Calculated properties

SrMg2BiSb (Cmcm) by PBEsol+D3(BJ) -> Voigt–Reuss–Hill shear modulus 12.10 GPa, E_Hill 33.08 GPa, max. Γ phonon freq. (computed cell) 307.9 cm^-1, Poisson's ratio (Voigt–Reuss–Hill average) 0.367, longitudinal acoustic velocity (polycrystalline average) 3.212 km/s, polycrystalline shear wave velocity 1.471 km/s
KRb2InF4 (Pm) by PBEsol -> hole effective mass (harmonic mean over directions) 1.080 m0